{"compound": "orthorhombic C4H8AgNO2S", "space_group": "P2_12_12_1", "method": "r2SCAN+rVV10 shifted to the HSE06 gap", "E_onset (direct absorption, α = 1/μm) [eV]": 4.99, "calculated E_onset − E_g [eV]": 0.11, "E_onset (direct absorption, α = 10/μm) [eV]": 5.96, "direct optical absorption coefficient α at λ = 589 nm [per μm]": 0.00, "limiting efficiency of a 0.5-micrometre-thick solar cell based on the direct absorption spectrum [%]": 0.0}